DFT results

compound & space group & system & method & result \\
\hline
La8P2Te4SeS & C2/m & - & DFT-PBEsol & lowest optical phonon at the zone centre (negative if imaginary) 62.72 cm⁻¹ \\
LaY$_5$As$_6$ & C2/m, no. 12 & - & DFT-PBEsol & volume 25 Å³ per atom \\
CCl$_3$F$_3$Si & C2/m, no. 12 & - & rVV10 & mean electron effective mass 1.98 electron masses \\
Rh$_3$Ni$_3$Ru$_2$Al$_8$ & P4/mmm, no. 123 & +1% (001) biaxial strain & DFT-PBEsol & density of states within about 0.4 eV of the Fermi level 0.351 states/eV per atom; energy relative to the unstrained cell 2.673 meV/atom; mean in-plane stress, positive in tension 3.134 GPa \\
PbGeSeO$_6$ & P312, no. 149 & - & DFT-r2SCAN & mean electron effective mass 0.43 electron masses \\
Hf$_2$TeSeH$_2$Br$_2$ & Pm, no. 6 & - & DFT-r2SCAN & calculated smallest direct gap 2.072 eV \\
Pb$_4$SnTe$_5$ & Imm2, no. 44 & at the lattice parameters of Cd$_4$SnTe$_5$ & DFT-r2SCAN & hole mass (harmonic mean over directions) 0.600 m_e \\
Zr$_2$NiSi$_3$ & P6$_3$/mmc, no. 194 & - & DFT-r2SCAN & density of states within about 0.4 eV of the Fermi level 0.379 states/eV per atom \\
Cr$_2$ZrS$_4$ & C2/m, no. 12 & ferromagnetic (100) planes stacked antiferromagnetically & DFT-r2SCAN & density 4.141 g/cm³; mean distance to the nearest neighbour 2.437 Å \\
BaBi$_2$In$_2$O$_7$ & R32, no. 155 & - & DFT-r2SCAN & calculated smallest direct gap 3.389 eV \\
Hf$_2$Pt$_3$Mn$_3$ & Pmmm, no. 47 & - & MACE-MPA-0 (machine-learned potential) & formation energy -0.6 eV per atom \\
MnPdPtO$_6$ & P$\bar{3}$1c, no. 163 & - & revPBE0 & net magnetic moment 0.3 μB per atom \\
BaCr$_2$O$_5$ & Pmmn, no. 59 & uniaxial [001] strain of +4.5%, laterally clamped & AK13 & net magnetic moment 0.0 μB per atom \\
CoPd7 & Fm-3m & - & DFT-r2SCAN & volume 15 Å³ per atom \\
ordered MgTe$_{0.5}$S$_{2.5}$ & C2/c, no. 15 & - & DFT-r2SCAN & density of states within about 0.4 eV of the Fermi level 0.150 states/eV per atom \\
MoNi$_7$ & P$\bar{6}$m2, no. 187 & +0.5% (0001) biaxial strain & EAM (force field) & volume 12 Å³ per atom \\